formula, symmetry, system, theory, remark, result
Mo2Al3, Fdd2, in the Nb2Al3 lattice, r2SCAN, -, density of states within about 0.2 eV of the Fermi level 0.692 states/eV per atom
Pb4CdS5, I4, -, LDA, doubtful, mean electron mass 0.19 electron masses